Calculated properties

r2SCAN run on Si(001)/SiO₂ interface, Si dangling bond (backed by three Si, a model of the Pb1 centre) near the interface, 0.6 Å into the Si from interface 2, total charge -1, reaction: Si-H → bare Si + H in a nearby bond (remark: one path at one site in one model; more than one step, with one saddle converged; only H's modes are counted, with one too many at the saddle; the same calculation in HSE06 missed its lab check) finished: zero-point correction to the forward barrier (with hydrogen) = -0.008 eV, zero-point correction to the forward barrier (with deuterium) = -0.005 eV, zero-point correction to the reverse barrier (with hydrogen) = -0.004 eV, zero-point correction to the reverse barrier (with deuterium) = -0.003 eV, zero-point correction to the reaction energy (with hydrogen) = -0.003 eV, zero-point correction to the reaction energy (with deuterium) = -0.002 eV